crystal, space group, functional, result
As2Al2N3P, "Pmm2, no. 25", MGGAC, "near-Fermi-level density of states (DOS, window half-width ≈ 0.2 eV) 0.033 states/eV per atom"
Au5In, P-62m, r2SCAN, "near-Fermi-level density of states (DOS, window half-width ≈ 0.2 eV) 0.284 states/eV per atom; G_Hill 17.38 GPa; VRH Young's modulus 50.02 GPa; stiffness matrix element C11 162.4 GPa; stiffness matrix element C12 134.3 GPa; stiffness matrix element C13 120.2 GPa"